Calculated properties

At the DFT-r2SCAN level, ScGaN2 in P3m1 shows a computed band-gap energy of 2.77 eV.